First-principles data

compound, symmetry, case, theory, result
Pb3SnGe4Te8, Cm, (112) surface, r²SCAN+rVV10, specific surface energy 0.36 J/m2
Ba5P4, "Cmce, orthorhombic", -, r²SCAN+rVV10, crystallographic density Dx 4.63 g cm⁻³; formation energy ΔEcp relative to the most competing phases -19 meV/atom; crystal binding energy relative to isolated atoms 4.10 eV/atom
TiSn3O8, "Immm, orthorhombic", -, HSE, electronic part of the relative permittivity (εel) 4.32; min ω_opt(Γ) 110 cm⁻¹; wavenumber of the highest vibrational mode at the Brillouin zone center with TO–LO splitting 787 cm⁻¹
K3AgWMo3O12, R-3m, -, r²SCAN, crystallographic density Dx 6.16 g cm⁻³; formation energy ΔEcp relative to the most competing phases 62 meV/atom; crystal binding energy relative to isolated atoms 5.29 eV/atom; N(EF) 0.25 per eV per atom
Ag2Sn2Te3, "P21/c, monoclinic", (21-1) surface, r²SCAN+rVV10, valence band maximum below the vacuum level 4.79 eV
LaCo2Ga, Pmma, -, r²SCAN, volume per atom 18.3 A^3/atom
CuCd2GaTe4, "I-42m, tetragonal", -, HSE06+D3, volume per atom 29.7 A^3/atom
Be2GeSiN4, "C2221, orthorhombic", -, r²SCAN, incompressibility 211 GPa